We ran r2SCAN on NaBaSb [F-43m] and found that its volume per atom is 41.4 Å³ per atom.
When ZnMoN₂ [P6₃/mmc] is calculated with r2SCAN, the min. optical phonon freq. at Γ (imag. as negative) is 71.71 cm^-1.